First-principles data

AlN, Ga_Al-V_Al associate, charge 0, spin 3/2, about Cs symmetry, nucleus: N with 3 Al at 1.86 Å, 3.37 Å from the atom with the most spin; hybrid DFT (HSE06); ¹⁴N A-tensor eigenvalue of smallest magnitude: 1.40 MHz; ¹⁴N HFC principal value Aii (second largest in magnitude): 1.43 MHz; largest-magnitude principal component of the nitrogen-14 hyperfine interaction: 28.0 MHz; core polarisation term of the ¹⁴N isotropic HFCC: -9.01 MHz